Simulation summary

r²SCAN-D4//ωB97X-D3(BJ) gives the bimolecular gas-phase exchange Ta(CH<sub>3</sub>)<sub>3</sub>I<sub>2</sub> + Al(CH<sub>3</sub>)<sub>3</sub> → Ta(CH<sub>3</sub>)<sub>4</sub>I + Al(CH<sub>3</sub>)<sub>2</sub>I (remark: not checked against measurements; the saddle lies below the separated products; a lower saddle may exist) an enthalpy barrier at 298 K with respect to the free reactants on the singlet potential energy surface of -11.0 kJ mol⁻¹.